rhombohedral Sr<sub>3</sub>CaCoO<sub>6</sub> (space group R-3c, No. 167) by r²SCAN+U and HSE06 → ε<sub>s</sub> 13.5
orthorhombic rubidium triborate (space group P2<sub>1</sub>2<sub>1</sub>2<sub>1</sub>, No. 19) by DFT-r2SCAN → second-order elastic constant C<sub>11</sub> 21.7 GPa, second-order elastic constant C<sub>12</sub> 11.7 GPa, second-order elastic constant C<sub>13</sub> 20.4 GPa, second-order elastic constant C<sub>22</sub> 64.8 GPa, second-order elastic constant C<sub>23</sub> 22.2 GPa, second-order elastic constant C<sub>33</sub> 124 GPa
cubic Ni<sub>2</sub>ZnGe (space group Fm-3m, No. 225) by DFT-r2SCAN → dimensionless electron–phonon coupling (EPC) strength λ 0.61, Σλ_ν/λ for the three lowest phonon branches (ν = 1–3) 65 %, superconducting T<sub>c</sub> 1.8 K, T<sub>c</sub> (anisotropic) 2.6 K, McMillan superconducting critical temperature 2.0 K, T<sub>c</sub>^AD 2.1 K
trigonal BaYAgF<sub>6</sub> (space group P-31c, No. 163) by DFT-r2SCAN → ε<sub>∞</sub> 2.19, optical index n 1.48, birefringence Δn 0.034, R (below E<sub>g</sub>) 0.037, electronic polarizability 11.8 Å³ per formula unit, highest LO frequency of the IR-active modes 459 cm⁻¹
orthorhombic LaYGa<sub>2</sub>O<sub>6</sub> (space group Pmc2<sub>1</sub>, No. 26), for T = 600 K by DFT-r2SCAN → frequency at which the normalised accumulated lattice thermal conductivity reaches 50% 64 cm⁻¹, frequency at which the normalised accumulated lattice thermal conductivity reaches 90% 233 cm⁻¹
AgSnSbS4 (space group Imma) by HSE06 with spin–orbit coupling → intrinsic Seebeck coefficient at 300 K with DOS scattering -708 uV/K, intrinsic Seebeck coefficient at 600 K with DOS scattering -355 uV/K, intrinsic Seebeck coefficient at 900 K with DOS scattering -238 uV/K
In2PrCl5 (space group Pnma, orthorhombic) by r²SCAN+rVV10 → mean on-site force constant Φ<sub>ii</sub> of Pr 140 N/m, mean on-site force constant Φ<sub>ii</sub> of In 22 N/m, mean on-site force constant Φ<sub>ii</sub> of Cl 49 N/m
Sr3Sc(BO3)3 (space group R-3), at 600 K by DFT-r2SCAN → median mean free path of heat-carrying phonons 5.8 nm, κ-weighted median phonon speed 3.0 km s⁻¹, median heat-carrier lifetime 1.8 ps
monoclinic AgCuGaF<sub>6</sub> (space group C2/c, No. 15), for T = 300 K by DFT-r2SCAN → 50% thermal conductivity accumulation frequency at 100 nm grain size 48 cm⁻¹, 90% thermal conductivity accumulation frequency at 100 nm grain size 210 cm⁻¹
monoclinic BaCaFeN<sub>2</sub> (space group C2/m, No. 12), for T = 300 K by DFT-r2SCAN → median mean free path of heat-carrying phonons 61 nm, κ-weighted median phonon speed 2.3 km s⁻¹, median heat-carrier lifetime 23 ps
Ce3FeInS7 (space group P63), at 300 K by DFT-r2SCAN → lattice thermal conductivity κ<sub>L</sub> 0.87 W/m·K, κ<sub>lat</sub> without phonon-isotope scattering 0.87 W/m·K, lattice thermal conductivity at a grain size of 100 nm 0.74 W/m·K, phonon thermal diffusivity D<sub>ph</sub> 0.52 mm²/s, isochoric heat capacity per unit volume 1.67 MJ/(m³ K), heat-capacity-weighted anharmonic phonon linewidth as a percentage of frequency 5.2
post-perovskite sodium trifluorozincate (space group Cmcm, No. 63) by DFT-r2SCAN → vibrational contribution to the free energy at 50 K 45 meV/atom, vibrational contribution to the free energy at 100 K 43 meV/atom, vibrational contribution to the free energy at 200 K 30 meV/atom, vibrational contribution to the free energy at 298 K 8 meV/atom, vibrational contribution to the free energy at 600 K -99 meV/atom, vibrational contribution to the free energy at 1000 K -300 meV/atom
triclinic LiMnO(PO<sub>4</sub>) (space group P-1, No. 2) by r²SCAN+U → ΔE<sub>hull</sub> 18 meV/atom, calculated density 3.61 g/cm^3
Sr2YCu2AlO7 (space group Ima2) by DFT-r2SCAN → root-mean-square displacement of Sr along one axis at 298 K 0.087 Å, root-mean-square displacement of Y along one axis at 298 K 0.069 Å, root-mean-square displacement of Cu along one axis at 298 K 0.073 Å, root-mean-square displacement of Al along one axis at 298 K 0.070 Å, root-mean-square displacement of O along one axis at 298 K 0.090 Å
HgCd2Te3 (space group Cmc21) by r²SCAN+rVV10 and r²SCAN → maximum e<sub>33</sub> over all directions 0.09 C m⁻², maximum longitudinal piezoelectric strain coefficient 3.1 pC/N, largest shear piezoelectric strain coefficient 7.2 pC/N, hydrostatic charge coefficient d<sub>h</sub> (absolute value) 1.1 pC/N, max. longitudinal piezo voltage constant g 27.1 mV m/N, maximum thickness-mode electromechanical coupling coefficient k_t² 0.1 %
orthorhombic Ag<sub>2</sub>GeSe<sub>2</sub>S (space group Cmc2<sub>1</sub>, No. 36) by HSE06 with spin–orbit coupling → intrinsic a-axis conductivity per unit relaxation time (σ<sub>a</sub>/τ) at T = 600 K 0.00014 ×10¹⁸ per Ω m s, intrinsic a-axis conductivity per unit relaxation time (σ<sub>a</sub>/τ) at T = 900 K 0.0072 ×10¹⁸ per Ω m s, intrinsic σ/τ along b at 600 K 0.00013 ×10¹⁸ per Ω m s, intrinsic σ/τ along b at 900 K 0.0069 ×10¹⁸ per Ω m s, σ<sub>c</sub>/τ (undoped, 600 K) 0.00020 ×10¹⁸ per Ω m s, σ<sub>c</sub>/τ (undoped, 900 K) 0.011 ×10¹⁸ per Ω m s
orthorhombic La<sub>3</sub>SbO<sub>4</sub>Cl<sub>4</sub> (space group Pmm2, No. 25) by DFT-r2SCAN → vibrational contribution to the free energy at 50 K 41 meV/atom, vibrational contribution to the free energy at 100 K 38 meV/atom, vibrational contribution to the free energy at 200 K 23 meV/atom, vibrational contribution to the free energy at 298 K -2 meV/atom, vibrational contribution to the free energy at 600 K -121 meV/atom, vibrational contribution to the free energy at 1000 K -336 meV/atom
tetragonal PtAlO<sub>4</sub> (space group I4<sub>1</sub>md, No. 109), for T = 600 K by DFT-r2SCAN → lattice thermal conductivity κ<sub>L</sub> 17 W/m·K, κ<sub>lat</sub> without phonon-isotope scattering 17 W/m·K, lattice thermal conductivity at a grain size of 100 nm 9.8 W/m·K, phonon thermal diffusivity D<sub>ph</sub> 4.4 mm²/s, isochoric heat capacity per unit volume 3.77 MJ/(m³ K), heat-capacity-weighted anharmonic phonon linewidth as a percentage of frequency 1.4
Cu2Ga2TeS3 (space group C2), at 600 K by DFT-r2SCAN → lattice thermal conductivity along the a axis 3.8 W/m·K, phonon thermal conductivity along b 3.1 W/m·K, lattice thermal conductivity along the c axis 3.6 W/m·K
triclinic BaAl<sub>2</sub>(P<sub>2</sub>O<sub>7</sub>)<sub>2</sub> (space group P-1, No. 2) by DFT-r2SCAN → main Raman peak position 1131 cm⁻¹, area fraction of the most intense Raman line in per cent 14, scattering efficiency of the strongest Raman line 16 ×10⁻⁹ per cm per sr, Raman efficiency summed over all modes 120 ×10⁻⁹ per cm per sr, directionally averaged high-frequency permittivity 2.53
Li3NdSb2 (space group P-3m1), holes by r²SCAN with spin–orbit coupling (remark: The undoped crystal's own electrons and holes change the coefficient by 10 μV/K or more up to 10¹⁹ per cm³ at 300 K, up to 10²⁰ at 600 K and up to 10²⁰ at 900 K, and the second set's often at heavier doping and lower temperature too. Those values, of which some even have their sign reversed, hang on the overlap, and on giving electrons and holes the same relaxation time. r2SCAN can close a real gap. In the DFT code and without spin-orbit coupling, HSE06 gives these bands a gap of 0.07 eV) → 600 K Seebeck coefficient when doped to 1e+18 carriers per cubic centimeter -35 uV/K, 600 K Seebeck coefficient when doped to 1e+19 carriers per cubic centimeter -27 uV/K, 600 K Seebeck coefficient when doped to 1e+20 carriers per cubic centimeter 53 uV/K, 600 K Seebeck coefficient when doped to 1e+21 carriers per cubic centimeter 43 uV/K
Sr2CuO2I2 (space group I4/mmm) by r²SCAN+rVV10 → vibrational contribution to the free energy at 50 K 34 meV/atom, vibrational contribution to the free energy at 100 K 30 meV/atom, vibrational contribution to the free energy at 200 K 10 meV/atom, vibrational contribution to the free energy at 298 K -20 meV/atom, vibrational contribution to the free energy at 600 K -155 meV/atom, vibrational contribution to the free energy at 1000 K -392 meV/atom
SNAS (Sr<sub>3</sub>Al<sub>3</sub>NbSi<sub>2</sub>O<sub>14</sub>) by DFT-r2SCAN → root-mean-square displacement of Sr along one axis at 298 K 0.083 Å, root-mean-square displacement of Al along one axis at 298 K 0.071 Å, root-mean-square displacement of Nb along one axis at 298 K 0.066 Å, root-mean-square displacement of Si along one axis at 298 K 0.069 Å, root-mean-square displacement of O along one axis at 298 K 0.091 Å
tetragonal rubidium hexabromotellurate(IV) by r²SCAN+rVV10 → average vibrational frequency of the rubidium atoms 53 cm⁻¹, average vibrational frequency of the tellurium atoms 140 cm⁻¹, average vibrational frequency of the bromine atoms 87 cm⁻¹